Simulation summary

According to r²SCAN+rVV10, the reaction Si-H* + SiH2I2 → Si-SiH2I* + HI on silicon (100) surface, 2×1 dimer reconstruction, with one hydrogen atom on each dimer atom (simulation cell cross-section 1.18 nm²) (remark: this method missed its lab check on barriers; other bonds change too; the saddle may be that of another motion) has an activation barrier (from the adsorbed state) of 1.58 eV, a transition-state energy (relative to the separated reactants) of 1.21 eV and a largest barrier from a minimum on the path itself of 1.71 eV.
According to RPBE//r²SCAN+rVV10, the etch step (*O)3TiF + HF(g) + H2O(g) → (*O)2TiF2···*OH + H2O(g) (HF adding across the Ti-O back bond, with H2O as the proton's relay; Ti in place of the reacting Si atom) on α-cristobalite SiO2(101) surface with 4.9 single silanols/nm² (supercell cross-section 1.63 nm²) (remark: r2SCAN+rVV10 missed its lab check on barriers; a lower adsorbed state, with the proton already passed, may exist) has an activation barrier (from the adsorbed state) of 0.26 eV.